DFT results

dilead trioxide (Pb₂O₃) in P2₁/c, monoclinic / DFT-HSE06 / calculated Eg (direct): 2.282 eV
InSnPS₆ in R3, rhombohedral / LAK / calculated Eg (direct): 1.482 eV
Li₂MgSiS₄ in I4̄, tetragonal, +1% equibiaxial strain in (001) / B1WC / calculated Eg (direct): 4.620 eV
Pb₄CdS₄Te in I4/m, tetragonal / DFT-HSE06 / calculated Eg (direct): 1.501 eV